First-principles data

| formula | case | theory | remark | lower limit of log10 of the uptake rate on Ru(0001) over that on SiO2 (150 °C) | lower limit of log10 of the uptake rate on Ru(0001) over that on SiO2 (250 °C) | lower limit of log10 of the uptake rate on Ru(0001) over that on SiO2 (350 °C) | upper limit of log10 of the uptake rate on Ru(0001) over that on SiO2 (150 °C) | upper limit of log10 of the uptake rate on Ru(0001) over that on SiO2 (250 °C) | upper limit of log10 of the uptake rate on Ru(0001) over that on SiO2 (350 °C) |
|---|---|---|---|---|---|---|---|---|---|
| bare Ru(0001) vs. a-SiO₂ (4.1 OH/nm²) | initial uptake of RuO4 with no inhibitor, precursor pressure at the surface 10 Pa | transition-state theory on r2SCAN+rVV10 (no better than guessing on published processes) | this method missed its lab check on sticking probabilities; first steps on ideal surfaces, not a film's selectivity; one patch of a glass that a learned potential made; the limits are for a further step that takes 1 s or no time; the slab has a lower form; this approach missed its lab check on selectivity; uptake on Ru(0001) may be too high | 11.3 | 10.0 | 9.1 | 23.4 | 22.0 | 21.1 |